Calculated properties

Ga3PdIr2 in No. 123, under +1.5% shear between [100] and [001]; MACE-MPA-0 (machine-learned potential); frequency of the lowest Γ-point optical mode (negative values denote imaginary frequencies) 38.99 cm^-1
Al4In3P7 in No. 160, lattice fixed to that of In3Al4As7; PET-OMat-S (machine-learned potential); frequency of the lowest Γ-point optical mode (negative values denote imaginary frequencies) 38.48 cm^-1